Calculated properties

Calculations on cubic GaFeMnTi(110) surface (#216) with r²SCAN+rVV10 yield a surface energy per unit area of 2.06 J/m^2. Calculations on monoclinic Be5CaP4(001) surface (#14) with r2SCAN yield a surface energy per unit area of 0.50 J/m^2. With r2SCAN, we obtain for tetragonal CaNaSb(111) surface (#129) a surface energy per unit area of 0.48 J/m^2. Calculations on cubic KSbF6(320) surface (#225) with r2SCAN (remark: perhaps lowered by a distortion) yield a surface energy per unit area of 0.12 J/m^2. Calculations on cubic Pd4TiY3Sb4(110) surface (#215) with r2SCAN yield a surface energy per unit area of 1.09 J/m^2. Calculations on tetragonal PdFe3Ba2Ge4(001) surface (#132) with r2SCAN yield a surface energy per unit area of 0.77 J/m^2. Calculations on tetragonal AgCs(102) surface (#109) with r2SCAN (remark: may be polar) yield a surface energy per unit area of 0.11 J/m^2. Calculations on the (110) surface of NbCo2 (I4/mmm) with r²SCAN+D3 yield a surface energy per unit area of 2.66 J/m^2. With r²SCAN+rVV10, we obtain for monoclinic VNbSe6(100) surface (#6) a surface energy per unit area of 0.20 J/m^2. Calculations on the (11-1) surface of C6H2O2N4Se9S2 (C2) with r²SCAN+rVV10 (remark: perhaps lowered by a distortion) yield a surface energy per unit area of 0.16 J/m^2. With r²SCAN+rVV10, we obtain for trigonal PbCd2As2(01-11) surface (#164) a surface energy per unit area of 0.53 J/m^2. Calculations on orthorhombic HgNdCsTe3(010) surface (#63) with r²SCAN+rVV10 yield a surface energy per unit area of 0.27 J/m^2. Calculations on the (001) surface of Hf4CrNi3As4 (Pm) with r2SCAN yield a surface energy per unit area of 1.62 J/m^2. With r²SCAN+rVV10, we obtain for monoclinic ZrP2O5F4(101) surface (#11) a surface energy per unit area of 0.14 J/m^2. With r2SCAN, we obtain for hexagonal GaIrMn(10-13) surface (#194) a surface energy per unit area of 1.43 J/m^2. Calculations on the (120) surface of V2NiPtSi2 (Pmn21) with r2SCAN yield a surface energy per unit area of 1.99 J/m^2. With r2SCAN, we obtain for rhombohedral VGa3O7(11-23) surface (#160) (remark: may be polar) a surface energy per unit area of 1.24 J/m^2. Calculations on tetragonal AlCo2Mn5(114) surface (#129) with r2SCAN yield a surface energy per unit area of 2.14 J/m^2. Calculations on cubic Mn12Ti12N5(311) surface (#216) with r2SCAN yield a surface energy per unit area of 2.19 J/m^2. With r2SCAN, we obtain for the (110) surface of IrCuZn3 (Cmmm) a surface energy per unit area of 1.54 J/m^2. Calculations on rhombohedral Ti6NiN7(21-31) surface (#148) with r2SCAN yield a surface energy per unit area of 1.75 J/m^2. With PBEsol, we obtain for monoclinic Co3Se4(20-1) surface (#12) a surface energy per unit area of 0.32 J/m^2. Calculations on monoclinic BiMo2O10(100) surface (#11) with r²SCAN+rVV10 yield a surface energy per unit area of 0.29 J/m^2. Calculations on hexagonal Be3MgSiP4(11-20) surface (#186) with r2SCAN yield a surface energy per unit area of 0.85 J/m^2.